zinc-blende cadmium sulphide (#216), [110] axis strained uniaxially by +2% by mBJ -> conduction-band effective mass 0.25 m_e [lab value: unstrained CdS (wurtzite, P63mc): electron mass 0.21 m_e (300 K)]
MgSbS2I (C2/m), on the lattice of MgSbSe2I by DD-r²SCANH -> computed direct band gap 2.066 eV
L21 Co2MnGa by PBEsol -> orbital moment of the most magnetic element 0.017 μB
MnFePt2Ni4 (Pmm2), -0.8% biaxial strain in the (001) plane by BEEF-vdW -> computed band-gap energy 0.0 eV